According to r²SCAN+rVV10, the sodium lead iodide Na$_2$Pb$_3$I$_8$ (C2/m) has a Bader volume averaged over Na sites of 10.4 Å³, a Bader volume averaged over Pb sites of 26.8 Å³ and a Bader volume averaged over I sites of 53.0 Å³.
At the DFT (r2SCAN) level, the calcium iridium silicide CaIr$_4$Si$_2$ (P4$_2$/mnm) shows a Bader volume averaged over Ca sites of 12.2 Å³, a Bader volume averaged over Ir sites of 19.0 Å³ and a Bader volume averaged over Si sites of 10.9 Å³.
At the r²SCAN+rVV10 level, the strontium copper fluoride SrCu$_2$F$_8$ (C2/m) shows a Bader volume averaged over Sr sites of 17.6 Å³, a Bader volume averaged over Cu sites of 8.1 Å³ and a Bader volume averaged over F sites of 14.6 Å³.
At the r²SCAN+rVV10 level, the sodium cerium tin bromide Na$_2$CeSnBr$_8$ (P2/m) shows a Bader volume averaged over Na sites of 9.5 Å³, a Bader volume averaged over Ce sites of 20.3 Å³, a Bader volume averaged over Sn sites of 20.2 Å³ and a Bader volume averaged over Br sites of 40.6 Å³.
According to DFT (r2SCAN), CaGa2Sb2O7 (R32) has a Bader volume averaged over Ca sites of 13.1 Å³, a Bader volume averaged over Ga sites of 8.7 Å³, a Bader volume averaged over Sb sites of 22.4 Å³ and a Bader volume averaged over O sites of 16.4 Å³.
According to DFT (r2SCAN), the cerium rhodium antimonide CeRhSb (Pnma) has a Bader volume averaged over Ce sites of 20.8 Å³, a Bader volume averaged over Rh sites of 22.2 Å³ and a Bader volume averaged over Sb sites of 24.7 Å³.
According to DFT (r2SCAN), Pd2Cu3Ag (P4/mmm) has a Bader volume averaged over Pd sites of 15.8 Å³, a Bader volume averaged over Cu sites of 11.3 Å³ and a Bader volume averaged over Ag sites of 16.0 Å³.
According to DFT (r2SCAN), TiWCrMn (F-43m) has a Bader volume averaged over Ti sites of 9.3 Å³, a Bader volume averaged over W sites of 18.4 Å³, a Bader volume averaged over Cr sites of 12.3 Å³ and a Bader volume averaged over Mn sites of 13.4 Å³.
According to DFT (r2SCAN), RbCu4P2 (R-3m) has a Bader volume averaged over Rb sites of 26.9 Å³, a Bader volume averaged over Cu sites of 12.7 Å³ and a Bader volume averaged over P sites of 21.6 Å³.
According to r²SCAN+rVV10, Rb$_3$Br$_2$Cl (Immm) has a Bader volume averaged over Rb sites of 29.4 Å³, a Bader volume averaged over Br sites of 48.1 Å³ and a Bader volume averaged over Cl sites of 41.4 Å³.
At the DFT (r2SCAN) level, HfZrSbP (P6$_3$mc) shows a Bader volume averaged over Hf sites of 14.4 Å³, a Bader volume averaged over Zr sites of 14.7 Å³, a Bader volume averaged over Sb sites of 31.0 Å³ and a Bader volume averaged over P sites of 23.6 Å³.
According to DFT (r2SCAN), Heusler Ru$_2$VGa has a Bader volume averaged over Ru sites of 16.6 Å³, a Bader volume averaged over V sites of 9.1 Å³ and a Bader volume averaged over Ga sites of 11.1 Å³.
According to DFT (r2SCAN), intermetallic Cr$_2$Ru$_3$Rh$_4$ (P$\bar{1}$) has a Bader volume averaged over Cr sites of 9.8 Å³, a Bader volume averaged over Ru sites of 14.5 Å³ and a Bader volume averaged over Rh sites of 14.5 Å³.
According to r²SCAN+rVV10, tetragonal TlLi2PSe4 (I-42m, tetragonal) has a Bader volume averaged over Li sites of 4.2 Å³, a Bader volume averaged over Tl sites of 28.9 Å³, a Bader volume averaged over P sites of 14.8 Å³ and a Bader volume averaged over Se sites of 35.4 Å³.
At the r²SCAN+rVV10 level, Si2Te (Cmcm) shows a Bader volume averaged over Si sites of 19.2 Å³ and a Bader volume averaged over Te sites of 39.2 Å³.
According to DFT (r2SCAN), the lead tin fluoride Pb$_2$SnF$_8$ (C2/m) has a Bader volume averaged over Pb sites of 21.4 Å³, a Bader volume averaged over Sn sites of 9.3 Å³ and a Bader volume averaged over F sites of 16.1 Å³.